DFT results

[r2SCAN on r2SCAN+rVV10 geometries] α-cristobalite SiO2(101) with 2.4 OSiMe3 and 2.4 OH per nm², C atom (bonded to 3 H and Al; one of 3 alike) of intact adsorbed AlMe3, coverage 0.61 per nm² (remark: one of several forms of this termination): ground-state partial charge on C from Bader analysis = -0.71 e, Bader atomic charge q(C) in the core-hole final state, hole charge counted = -1.35 e, increase in the adsorbate's Bader electron population with the core hole (an overestimate of the charge transfer) = 0.09, spread of the C 1s initial-state shifts across like atoms (highest minus lowest) = 0.40 eV
[r2SCAN on r2SCAN+rVV10 geometries] gaseous butanol (BuOH), C atom (bonded to 2 H and 2 C; C-C 1.51 to 1.52 Å), isolated-molecule calculation: ground-state partial charge on C from Bader analysis = 0.06 e, Bader atomic charge q(C) in the core-hole final state, hole charge counted = -1.06 e
[r²SCAN] 4H-silicon carbide, C-site N paired with N at an interstitial site (N(C)–N(i)), 4H polytype, charge 0, on the C site with 4 Si at 1.88 to 1.90 Å, atom: C with 4 Si at 1.90 to 1.92 Å, 3.1 Å from the defect: ground-state q_Bader(C) = -2.71 e, defect-induced change in the Bader charge on carbon = 0.02 e
[r2SCAN on r2SCAN+rVV10 geometries] Si-terminated bare CoSi2(111) surface (outermost trilayer Si-Co-Si), C atom (bonded to H and 2 O) of intact adsorbed HCOOH, surface concentration Γ = 0.91 nm⁻² (remark: at best metastable, as a reacted form is lower): ground-state partial charge on C from Bader analysis = 1.63 e, Bader atomic charge q(C) in the core-hole final state, hole charge counted = 0.36 e, increase in the adsorbate's Bader electron population with the core hole (an overestimate of the charge transfer) = 1.08
[r2SCAN on r2SCAN+rVV10 geometries] H:Si0.5Ge0.5(100)-(2×1) with both atoms of every dimer singly H-terminated, C atom (in CO; bonded to O, and to Si and Ge of the surface) of reacted CO (inserted into a surface Ge-Si bond), surface concentration Γ = 0.82 nm⁻² (remark: one random arrangement of the alloy; other products may be lower): ground-state partial charge on C from Bader analysis = 0.17 e
[r2SCAN on r2SCAN+rVV10 geometries] uncovered (0001) face of cobalt, C atom (bonded to H and 2 O) of intact adsorbed HCOOH, surface concentration Γ = 1.19 nm⁻²: ground-state partial charge on C from Bader analysis = 1.61 e, Bader atomic charge q(C) in the core-hole final state, hole charge counted = 0.37 e, m_spin at the C site (ground state) = -0.02 μ_B, on-site spin magnetic moment μs of C (XPS final state, with core hole) = 0.33 μ_B, increase in the adsorbate's Bader electron population with the core hole (an overestimate of the charge transfer) = 0.99
[r2SCAN on r2SCAN+rVV10 geometries] (111) surface of TiN with a full oxygen overlayer where the next nitrogen layer would lie and hydrogen on every third oxygen atom, C atom (bonded to 3 H and C; one of 3 alike) of intact adsorbed GaEt3, surface concentration Γ = 1.08 nm⁻² (remark: an idealized termination; the hole is probably overscreened in this small cell): Bader atomic charge q(C) in the core-hole final state, hole charge counted = -1.08 e, increase in the adsorbate's Bader electron population with the core hole (an overestimate of the charge transfer) = 0.21
[r2SCAN on r2SCAN+rVV10 geometries] clean RuAl(110), C atom (in C14H17Ru; bonded to H and 2 C, and to Ru of the surface) of reacted Ru(EtCp)2 (split into C14H17Ru (on Al and Ru) and H (on Ru)), surface concentration Γ = 1.00 nm⁻² (remark: other products may be lower): ground-state partial charge on C from Bader analysis = -0.12 e, Bader atomic charge q(C) in the core-hole final state, hole charge counted = -1.14 e, increase in the adsorbate's Bader electron population with the core hole (an overestimate of the charge transfer) = 0.89
[r2SCAN on r2SCAN+rVV10 geometries] bare a-Al2O3 surface, C atom (in C2H6Al; bonded to 3 H and Al, and to Al of the surface) of reacted AlMe2Cl (split into C2H6Al (on Al and O) and Cl (on Al)), surface concentration Γ = 0.90 nm⁻² (remark: one small patch, and a learned potential made the glass; other products may be lower): ground-state partial charge on C from Bader analysis = -0.92 e, Bader atomic charge q(C) in the core-hole final state, hole charge counted = -1.50 e, increase in the adsorbate's Bader electron population with the core hole (an overestimate of the charge transfer) = 0.14
[r2SCAN (VASP)] GaAs (F-43m), C on As's site at the antiphase boundary on (110), after sliding sideways from the ideal structure, charge -1: QTAIM charge of C in the site adjacent to the fault plane = -1.1 e, distance from C on the site closest to the fault plane to its nearest As neighbor = 2.047 angstrom, off-center displacement of C at the site closest to the fault plane = 0.06 angstrom, Bader charge on C in the bulk-like region far from the fault = -1.3 e, minimum C–Ga distance far from the fault plane = 2.050 angstrom, distance of the C atom from its ideal site in the bulk-like region far from the fault = 0.01 angstrom
[r2SCAN on r2SCAN+rVV10 geometries] gaseous benzotriazole, C atom (bonded to H and 2 C; C-C 1.38 to 1.40 Å), isolated-molecule calculation: ground-state partial charge on C from Bader analysis = 0.10 e, Bader atomic charge q(C) in the core-hole final state, hole charge counted = -1.25 e
[r²SCAN] alpha-germanium, Al at a substitutional site paired with C at a substitutional site (AlGe–CGe), at the measured lattice, charge -1, atom: C with 1 Al at 2.06 Å and 3 Ge at 2.08 Å, part of the defect: ground-state q_Bader(C) = -1.52 e
[r2SCAN on r2SCAN+rVV10 geometries] gaseous pentaethoxotantalum (Ta(OEt)5), C atom (bonded to 2 H, O and C; one of 5 alike), isolated-molecule calculation: ground-state partial charge on C from Bader analysis = 0.54 e, Bader atomic charge q(C) in the core-hole final state, hole charge counted = -0.51 e, spread of the C 1s initial-state shifts across like atoms (highest minus lowest) = 0.06 eV
[r2SCAN on r2SCAN+rVV10 geometries] gaseous propene, C atom (bonded to H and 2 C), isolated-molecule calculation: ground-state partial charge on C from Bader analysis = -0.16 e, Bader atomic charge q(C) in the core-hole final state, hole charge counted = -1.20 e
[r2SCAN on r2SCAN+rVV10 geometries] bare C54-TiSi2(001), C atom (bonded to 3 H and Si; one of 2 alike) of intact adsorbed SiMe2(NMe2)2, coverage 0.64 per nm² (remark: the thin slab distorts; the surface is metastable, as it has a lower form): ground-state partial charge on C from Bader analysis = -0.78 e, spread of the C 1s initial-state shifts across like atoms (highest minus lowest) = 0.11 eV
[r2SCAN on r2SCAN+rVV10 geometries] unpassivated silicon (100) in the p(2×2) tilted-dimer structure, C atom (in C4H10Ga; bonded to 2 H, C and Ga; one of 2 alike) of reacted GaEt3 (split into C4H10Ga (on Si) and C2H5 (on Si)), surface concentration Γ = 0.85 nm⁻² (remark: other products may be lower): ground-state partial charge on C from Bader analysis = -0.34 e, Bader atomic charge q(C) in the core-hole final state, hole charge counted = -1.16 e, increase in the adsorbate's Bader electron population with the core hole (an overestimate of the charge transfer) = 0.34